Simulation summary

ordered K0.25Rb0.75NaTe in P-43m; DFT (PBEsol) (remark: doubtful: the cell and its end members may not have kept one structure); energy of mixing from RbNaTe and KNaTe in the F-43m structure: 1.027 meV/atom